First-principles data

## Mn2CuAl5 [Amm2]
AM05 results
remark: doubtful: it includes the strain energy of another functional's geometry
formation enthalpy: -0.2 eV per atom